DFT results

Calculations on Na$_{3}$HCl$_{2}$ [P-3m1] with DFT-r2SCAN yield an average volume per atom of 20 Å³ per atom. With DFT-r2SCAN, we obtain for 2H-gold (initially HCP) (remark: doubtful: two programs disagree under PBEsol) a 300 K lattice-scattering resistivity in the basal plane of 3.138 μΩ-cm and an electron-phonon interaction constant lambda of 0.243. When Au (Fm-3m) is measured, the resistivity is 2.2 μΩ cm (bulk value) and the electron–phonon coupling constant is 0.13 (femtosecond pump-probe reflectivity). Calculations on SnFeMnV [F-43m] with DFT-r2SCAN (remark: doubtful: a missing or small moment may come from starting with too little spin, or none) yield a ΔE$_{f}$ of 0.2 eV atom⁻¹. Calculations on Ge7C [Amm2] (+1.6% biaxial strain in the (001) plane) with PBEsol+D3(BJ) yield a computed bandgap of 0.0 eV. With DFT-PBEsol, we obtain for RuSc$_{2}$PbO$_{6}$ [R3] a Debye temperature (elastic) of 404.6 K. With SevenNet-0 (machine-learned potential), we obtain for BiTaO4 [C2/c] a ΔE$_{f}$ of -2.3 eV atom⁻¹. Calculations on alpha-diarsenic tritelluride [C2/m] (+2% (001) biaxial strain) with PET-MAD-S 1.6+D3(BJ) (machine-learned potential) yield a softest optical mode frequency at q = 0 (negative if unstable) of 36.03 cm-1. With WC, we obtain for Li2HgSiTe4 [I-42m] a softest optical mode frequency at q = 0 (negative if unstable) of 26.83 cm-1. Calculations on Cd$_{5}$S$_{3}$Se$_{2}$ [I-4m2] (uniaxially strained by +1% along [001]) with optB86b-vdW yield a computed bandgap of 0.7 eV. Calculations on AgCuCaBa [Amm2] with DFT-PBEsol (remark: without LO-TO splitting) yield an ω$_{max}$(Γ) of 155 cm-1. With DFT-r2SCAN, we obtain for Sn$_{2}$ZrSiO$_{8}$ [Cmm2] a ΔE$_{f}$ of -2.5 eV atom⁻¹. With HISS, we obtain for YNi2In4 [I4/mmm] a computed bandgap of 0.0 eV. With DFT-r2SCAN, we obtain for Zn$_{5}$S$_{3}$SeTe [R3m] (+3% (10-10) biaxial strain) a softest optical mode frequency at q = 0 (negative if unstable) of 37.28 cm-1. With DFT (LDA), we obtain for Sn$_{2}$CGe [P-4m2] a DOS near E$_{F}$ (about ±0.2 eV) of 0.030 states/eV per atom. With vdW-DF-cx, we obtain for IrTaGe [P-6m2] an average volume per atom of 15 Å³ per atom. Calculations on InZnCuTi [Pmmm] with optB88-vdW yield a DOS near E$_{F}$ (about ±0.2 eV) of 0.838 states/eV per atom and a ⟨v$_{F}$⟩ of 3.248 10⁵ m/s. With MACE-MPA-0 (machine-learned potential), we obtain for Hg$_{3}$BeS$_{4}$ [I-42m] an average volume per atom of 23 Å³ per atom. Calculations on AgCNS [R3m] (under uniaxial strain of +1.5% in the [1-100] direction, other dimensions fixed) with DFT-r2SCAN yield a ΔE vs. the undeformed cell of 0.413 meV/atom and a stress along the uniaxial loading direction (positive for tension) of 0.388 GPa. Calculations on TiAs (titanium monoarsenide) [P6$_{3}$/mmc] (uniaxially strained by +3% along [11-20]) with DFT-r2SCAN yield an electron-phonon resistivity at 300 K of 41 μΩ-cm. With r2SCAN+D3(BJ)-ATM, we obtain for gamma-trigermanium tetranitride an average volume per atom of 10 Å³ per atom. With SCAN+rVV10, we obtain for CdMgSrH$_{6}$ [P312] (remark: doubtful: the cell and its end members may not have kept one structure) an excess enthalpy over a mechanical mixture of P-31m SrMg$_{2}$H$_{6}$ and P-31m SrCd$_{2}$H$_{6}$ of -1.638 meV/atom. Calculations on Mg3ZnO4 [P4/nmm] (-2.25% biaxial strain in the (001) plane) with PET-OMAD-S (machine-learned potential) yield a ΔE vs. the undeformed cell of 10.15 meV/atom and an avg. in-plane stress (+ = tension) of -8.040 GPa. Calculations on MoSiC2 [R3m] with PBEsol+DMFT yield a maximum PM-phase persistent d-shell moment of 0.154 μB, a maximum instantaneous local moment of a d shell of 1.751 μB and a mass enhancement m*/m of 1.152. With SCAN0, we obtain for Cs2SnCl4I2 [I4/mmm] a computed bandgap of 3.4 eV.